- SiMe3(OEt) adsorbed on α-cristobalite SiO2(101) with 4.9 single silanols per nm², not dissociated, surface concentration 0.61E14 cm-2: r2SCAN+rVV10 (remark: this method missed its lab check) binding energy to the surface (negative if bound) -0.87 eV
- gas-phase dissociative ionization e⁻ + MoO2(Me-amd)2 → MoO(Me-amd)2 + O⁺ + 2 e⁻, Me-amd: N,N'-dimethylacetamidinato: B2GP-PLYP-D3(BJ)//ωB97X-D3(BJ) (remark: not checked against measurements) thermochemical threshold at 0 K 19.05 eV
- Ruddlesden-Popper Ca2HfO4, (001) film at -2% biaxial strain, space group Pbca, the ideal Ruddlesden-Popper cell's axes a ≤ b, single domain at 0 K and fixed strain: r2SCAN+rVV10 with PBEsol's Born charges and ε∞ (remark: not checked against measurements) smallest principal component of the static permittivity tensor 14.5, intermediate principal static dielectric constant 18.4, largest principal component of the total (electronic + ionic) static dielectric tensor 20.0
- HF-induced Si–Cl bond rupture in Si(OH)3-Cl in aqueous media, reactants plus 3 explicit H2O, etchant conc. 1 M, direct non-adduct route: ωB97M-V/C-PCM//B3LYP-D4 (remark: this method missed its lab check; the change with temperature is unreliable) decadic logarithm of the Eyring–Polanyi rate per bond in s⁻¹ at 80 °C with etchant at 1 mol dm⁻³ 4.0
- bare Mo(110) slab, reaction hexyne → C6H9* + H* (by C-H scission; hexyne = 3-hexyne), lateral cell area: 1.12 nm²: optB88-vdW//r2SCAN+rVV10 (remark: r2SCAN+rVV10 missed its lab check on barriers) reaction barrier from the adsorbed state 0.54 eV, saddle-point energy relative to the isolated reactants -3.46 eV
- first transition state in the aqueous cleavage of the Si-N bond of Si(NH2)3-NH2 (a cluster model of silicon nitride) by H3PO4 with H3O⁺, 3 further explicit waters, etchant at 1 mol/L, its parts already together, associative path; at this point: Si-O forms: B3LYP-D4/C-PCM Si-N bond distance (bond to the leaving group) 1.885 Å, abs(ν_imag) 155 1/cm, Si-O distance (forming bond) 2.325 Å, angle between the forming bond and the leaving-group bond 161 °
- moly disilicide (I4/mmm, tetragonal), freestanding (110) thin film (t = 1.81 nm), slab of 8 atomic layers, ordered F adlayer (5.6 atoms/nm²) on the top surface, 300 K, transport along [1-10]: r2SCAN (remark: not checked against measurements) ballistic-limit G/W 5.27 G₀/nm, specific ballistic conductance Gb/A 0.225 ×10¹⁵ S/m², (G_bal/A)/(G_bal/A)_bulk 2.00, conductivity ratio σ/σ_bulk assuming equal, constant relaxation times 1.28, ballistic conductance ratio G/G_clean (same crystallographic direction) 0.852
- elemental silicon, substitutional zinc, lowest-energy structure taken separately for each charge: HSE06 ΔE_form at ε_vol = -1.5% (hydrostatic), q = -1, EF at VBM 24 meV, ΔE_form at ε_vol = +1.5% (hydrostatic), q = -1, EF at VBM -28 meV, strain-induced change in formation energy of the defect in charge state -1 with the Fermi level at the valence band maximum, most favourable orientation, (001) biaxial strain of -2% -146 meV, strain-induced change in formation energy of the defect in charge state -1 with the Fermi level at the valence band maximum, most favourable orientation, (001) biaxial strain of +2% -297 meV, change in defect formation energy at -1% strain under uniaxial stress along [110] for charge state -1, most favorable orientation, Fermi level at the VBM -117 meV, change in defect formation energy at +1% strain under uniaxial stress along [110] for charge state -1, most favorable orientation, Fermi level at the VBM -76 meV
- bixbyite In2O3 (Ia-3), Mg on In's site, charge +1, spin 1, on the In site with 6 O at a mean 2.19 Å, about C1 symmetry: DD-PBE0 on HSE06 geometries (remark: a lower, rearranged state exists) integrated spin density summed over all In sites -0.05 electrons, integrated spin density summed over all Mg sites -0.01 electrons, integrated spin density summed over all O sites 2.06 electrons
- Ge (Fd-3m), slip by 1/6[11-2] on (111), in the glide set, with 2×10²⁰ free electrons per cm³: r2SCAN magnitude of the slip displacement vector 2.318 Å
- bare W(110), reaction [C5H14NSi]* + HfCp2Cl2 → Cl* + [C5H14NSi]Hf(C5H5)2Cl* (HfCp2Cl2 = dichlorobis(cyclopentadienyl)hafnium) at a full inhibitor layer of (dimethylamino)trimethylsilane (bound by SiMe3(NMe2) → SiC5H14N* + ½ H2; 2.0 per nm²), 1.48 nm² cell, gas at 10 Pa: transition-state theory on optB88-vdW//r2SCAN+rVV10 (remark: not checked against measurements; the product can fall back, so it assumes a further step that takes 1 s; the top may be a constrained point on the way into the layer; with estimated vibrations) log10 of the site-normalized net reaction rate in s⁻¹ at 150 °C, with competing channels neglected -15.9, log10 of the site-normalized net reaction rate in s⁻¹ at 250 °C, with competing channels neglected -15.7, log10 of the site-normalized net reaction rate in s⁻¹ at 350 °C, with competing channels neglected -15.6
- amorphous Al2O3 with 7.2 OH per nm², carrying the product of Mo(cht)(CO)3 → Mo(cht)(CO)2* + CO, reaction Mo(cht)(CO)2* + H2 → MoH(CO)2(cht·H)*, 1.11 nm² cell, gas at 10 Pa: transition-state theory on HSE06-D3(BJ)//r2SCAN+rVV10 (remark: not checked against measurements; a higher saddle may lie on the way; one patch of a glass that a learned potential made; the product can fall back, so it assumes a further step that takes 1 s; the slab has a lower form; with estimated vibrations) log10 of the site-normalized net reaction rate in s⁻¹ at 150 °C, with competing channels neglected -16.0, log10 of the site-normalized net reaction rate in s⁻¹ at 250 °C, with competing channels neglected -14.9, log10 of the site-normalized net reaction rate in s⁻¹ at 350 °C, with competing channels neglected -14.2, log10 of the site-normalized net reaction rate in s⁻¹ at 450 °C, with competing channels neglected -13.6
- Zr in place of one Cu atom 1.0 Å below the Al-terminated θ-CuAl2(001) surface, Zr relaxes off the site: r2SCAN+rVV10 on rescaled rev-vdW-DF2 geometries (remark: the same calculation in rev-vdW-DF2 missed its lab check on pure metals; a whole plane shifted sideways, so it may depend on the slab's size) Zr-for-Cu substitution energy vs. solid zirconium and copper 0.46 eV
- wurtzite-type AlN with zinc substituted on 16.7% and silicon on 16.7% of the cation sites, (0001) film, -2% biaxial strain, one Al32Zn8Si8N48 SQS: r2SCAN (remark: the same calculation in r2SCAN+rVV10 missed its lab check) electromechanical coupling factor kt² 1.9 %
- amorphous InGaZnO4 of low density (5.53 g/cm³), 96 O atoms, defect-free, quenched sample 1: r2SCAN (remark: such values missed their lab check; a learned potential made the glass) mean absolute C_Q(¹⁷O) (all sites) 3.72 MHz, magnitude of the ¹⁷O quadrupole coupling constant C_Q averaged over the 51 atoms with 3 metal nearest neighbors 4.78 MHz, magnitude of the ¹⁷O quadrupole coupling constant C_Q averaged over the 45 atoms with 4 metal nearest neighbors 2.52 MHz
- gaseous ZnMeF, name: fluoro(methyl)zinc: ωB97M-V without VV10//ωB97X-D3(BJ) (remark: not checked against measurements) mean electronic polarisability at zero frequency 5.45 Å³
- ZnO (P63mc), wurtzite structure, in tension along [2-1-10], other stresses relaxed: r2SCAN Zn-O bond length (most elongated bond of this type) under a tensile strain of 0% 1.973 Å, Zn-O bond length (most elongated bond of this type) under a tensile strain of 1% 1.975 Å, Zn-O bond length (most elongated bond of this type) under a tensile strain of 2.5% 1.978 Å, Zn-O bond length (most elongated bond of this type) under a tensile strain of 5% 1.985 Å, Zn-O bond length (most elongated bond of this type) under a tensile strain of 7.5% 1.993 Å, Zn-O bond length (most elongated bond of this type) under a tensile strain of 10% 2.001 Å
- ordered Hf0.5Zr0.5O2 (Pc, monoclinic), hydrogen interstitial paired with an oxygen self-interstitial, polar orthorhombic phase, Hf and Zr in alternate (001) planes, charge +1, at a 3-fold site of O, C1 symmetry, local vibrational mode: the 3rd highest of 4, a bend or wag of H across its bond to O: PBEsol at r2SCAN's lattice harmonic vibrational wavenumber 910 1/cm
- reaction Al(CH3)2(Cp)* → Al(CH3)(Cp)* + CH3* on Al/Rh-terminated RhAl(110): r2SCAN+rVV10//rev-vdW-DF2 (remark: this method puts whole depositions too far uphill) reaction energy E_rxn, non-interacting separate adsorbates -0.25 eV
- bare Ru(0001) slab, reaction Ru(chd)(CO)3 → Ru(chd)(CO)3* (between the inhibitors; Ru(chd)(CO)3 = tricarbonyl(1,3-cyclohexadiene)ruthenium) at a full inhibitor layer of pyridine (bound by pyridine → pyridine*; 2.5 per nm²), 1.57 nm² supercell, gas pressure 10 Pa: transition-state theory on rev-vdW-DF2//r2SCAN+rVV10 (remark: not checked against measurements; from a constrained structure, not a true saddle; the inhibitors move aside, over an unknown barrier; the top may be a constrained point on the way into the layer; with estimated vibrations) log10 of the site-normalized net reaction rate in s⁻¹ at 150 °C, with competing channels neglected -13.0, log10 of the site-normalized net reaction rate in s⁻¹ at 250 °C, with competing channels neglected -11.2, log10 of the site-normalized net reaction rate in s⁻¹ at 350 °C, with competing channels neglected -10.0
- CaP2Pd2 (I4/mmm, tetragonal), crystal structure from r2SCAN: LAK mean Fermi velocity vF 7.01 ×10⁵ m/s
- the gas-phase ion-pair formation e⁻ + SiMe(NH2) → SiMe⁺ + NH2⁻ + e⁻: ωB97M-V//ωB97X-D3(BJ) (remark: not checked against measurements) thermochemical threshold at 0 K 10.70 eV
- w-GaN with 4.17% P on the anion sublattice, supercell of Ga48P2N46, σij = 0 for all components: r2SCAN (remark: not checked against measurements) unit-cell parameter a 3.211 Å, c 5.231 Å
- gas-phase dissociative ionization e⁻ + NHSiMe3 → SiMe3 + NH⁺ + 2 e⁻, parent molecule: trimethylsilylaminyl radical: PBE0-D3(BJ)//ωB97X-D3(BJ) (remark: not checked against measurements; a ground state's spin is unsure) thermochemical threshold at 0 K 17.52 eV
- isolated neutral Al–Mn diatomic system, lowest potential curve found, separated-atom asymptote set to zero: scalar-relativistic ωB97M-V (remark: not checked against measurements) pair potential V(r) at r = 0.15 Å 11079.9 eV, pair potential V(r) at r = 0.2 Å 6326.0 eV, pair potential V(r) at r = 0.25 Å 4015.4 eV, pair potential V(r) at r = 0.3 Å 2704.2 eV, pair potential V(r) at r = 0.35 Å 1826.4 eV, pair potential V(r) at r = 0.4 Å 1268.5 eV
- an isolated pair of neutral Ar and I atoms, lowest electronic state found, relative to the separate atoms: scalar-relativistic PBE0 (remark: not checked against measurements) pair potential V(r) at r = 0.25 Å 9863.2 eV, pair potential V(r) at r = 0.3 Å 6520.8 eV, pair potential V(r) at r = 0.35 Å 4400.9 eV, pair potential V(r) at r = 0.4 Å 3094.5 eV, pair potential V(r) at r = 0.45 Å 2255.1 eV, pair potential V(r) at r = 0.5 Å 1695.7 eV
- C in the Σ = 5 (310) symmetric tilt boundary of fcc Ir, tilt axis [001], 1.07 at/nm² of solute: PBEsol (remark: the same calculation in r2SCAN missed its lab check) minimum segregation energy over all sites, relative to the most stable bulk Ir site (negative if bound) -1.85 eV
- clean RuAl(110) slab, C atom (bonded to 2 H, C and Ru; one of 2 alike) of intact adsorbed tricarbonyl(2,3-dimethylbutadiene)ruthenium, adsorbed at an areal density of 1.00/nm²: r2SCAN ΔSCF on r2SCAN+rVV10 geometries (remark: not checked against measurements; at best metastable, as a reacted form is lower) core-level C 1s binding-energy shift (relative to C bonded to 2 H, C and Ru in gaseous Ru(dmbd)(CO)3, after adding the adsorbate-free surface's work function) -1.43 eV, initial-state part of the C 1s shift (relative to C bonded to 2 H, C and Ru in gaseous Ru(dmbd)(CO)3, after adding the adsorbate-free surface's work function) 0.56 eV, final-state (screening) part of the C 1s shift (relative to C bonded to 2 H, C and Ru in gaseous Ru(dmbd)(CO)3, after adding the adsorbate-free surface's work function) -1.99 eV
- t-HfO2 (P42/nmc), at zero stress: r2SCAN pseudocubic short-axis length 5.058 Å, intermediate-length cell edge in the pseudocubic setting 5.058 Å, long-axis lattice parameter of the pseudocubic cell 5.201 Å
- amorphous Ta2O5 with 4.7 OH/nm², (cyclopentadienyl)trimethoxohafnium adsorbed, lateral cell area: 1.27 nm²: transition-state theory on ωB97M-V//r2SCAN+rVV10 (remark: not checked against measurements; includes a rearrangement of the surface; one patch of a glass that a learned potential made; the slab has a lower form) Arrhenius desorption activation energy of the intact molecule at 250 °C 2.35 eV, 150 °C rate constant for desorption as the intact molecule, as log10(k/s⁻¹) -3.5, 250 °C rate constant for desorption as the intact molecule, as log10(k/s⁻¹) 1.9, 350 °C rate constant for desorption as the intact molecule, as log10(k/s⁻¹) 5.5, 450 °C rate constant for desorption as the intact molecule, as log10(k/s⁻¹) 8.1
- aqueous cleavage of the Ge-Si bond of Ge(OSiH3)(SiH3)2-SiH3 (a cluster model of SiGe under its native oxide) by F⁻, 1 M etchant, 3 more waters treated explicitly, associative channel: r2SCAN-D4/SMD//B3LYP-D4 (remark: this method missed its lab check; ωB97M-V's barriers for Ge and SiGe are far above those from measured etch rates) largest free energy barrier at 25 °C measured from the reactants or any preceding minimum 144.3 kJ/mol, decadic logarithm of the Eyring–Polanyi rate per bond in s⁻¹ at 25 °C with etchant at 1 mol dm⁻³ -12.5
- TaI5/SiH4/H2 thermal ALD of TaSi2 (dosed in that order) on Si-terminated TaSi2(10-12), doses: 10 Pa for 2 s then 100 Pa for 10 s then 100 Pa for 10 s, with 5 s purges: a mean-field microkinetic model on r2SCAN+rVV10//rev-vdW-DF2 (worse than guessing on published processes) (remark: this model missed its lab check; growth from the precursor alone may be false; some by-products' volatility is assumed; saturation is unsure, as dense layers rebuild the surface; no growth of TaSi2; that may be false, as this functional puts deposition too far uphill; not yet steady) net Si gain per ALD cycle at a substrate temperature of 100 °C 0.00 atoms/nm², net Ta gain per ALD cycle at a substrate temperature of 100 °C 0.00 atoms/nm²